DFT results

Task: estimate the PBE+U result for monoclinic Li3Co4SnO8 in C2/m.
Answer: calculated gap between filled and empty bands at the mesh's k-points, which can be wider than the band gap (0 if under 0.1 eV) 0.61 eV

Q: What does DFT (PBE) give for rhombohedral Ti2Nb4Fe7 in R-3m?
A: The calculated gap between filled and empty bands at the mesh's k-points, which can be wider than the band gap (0 if under 0.1 eV) is 0.00 eV.

Q: What does PBE+U give for trigonal Rb3FeV2O8 in P-3m1?
A: The calculated gap between filled and empty bands at the mesh's k-points, which can be wider than the band gap (0 if under 0.1 eV) is 2.20 eV.

Task: estimate the PBE+U result for Gd2RhGa8 in P4/mmm.
Answer: calculated gap between filled and empty bands at the mesh's k-points, which can be wider than the band gap (0 if under 0.1 eV) 0.00 eV